[r2SCAN meta-GGA] CsCl-type CdYb: average Bader charge of Yb = 1.22 e, average Bader charge of Cd = -1.22 e
[r2SCAN+rVV10] C14H12Cl2N2 (space group P21/c): energy above hull (E_hull) = 314 meV/atom, cohesive energy per atom = 4.95 eV per atom, ρ_calc = 1.54 g/cm^3